Calculated properties

an extra Sc atom in organosilicate glass (SiCOH) with one methyl group to each Si (charge +1, Fermi level at mid-gap, mean over cells' lowest sites) was studied in r²SCAN (remark: not checked against measurements; the glass is a bond-switching model), where its solution energy (against bulk Sc) equals -0.26 eV and its solution energy (against a free Sc atom) equals -4.27 eV. Within r²SCAN, Hf at the Al position in AlNTi2 in #194 (remark: not checked against measurements) is found to have a solution energy (against bulk Hf and bulk Al) of 1.15 eV. Within RPBE on r2SCAN geometries, vanadium at the Mo position in trimolybdenum silicide in #223 (Δμi ≤ 0 and vacancy E_f ≥ 0 as the only bounds on the rich limits, no limits from other compounds) (remark: not checked against measurements) is found to have a solution energy (Mo-rich, V from bulk V) of -0.51 eV and a solution energy (Si-rich, V from bulk V) of -0.92 eV. Within r²SCAN, Y at the Cu position in copper dialuminide in #140 (Δμi ≤ 0 and vacancy E_f ≥ 0 as the only bounds on the rich limits, no limits from other compounds) (remark: not checked against measurements) is found to have a solution energy (Cu-rich, Y from bulk Y) of 2.54 eV and a solution energy (Al-rich, Y from bulk Y) of 2.05 eV.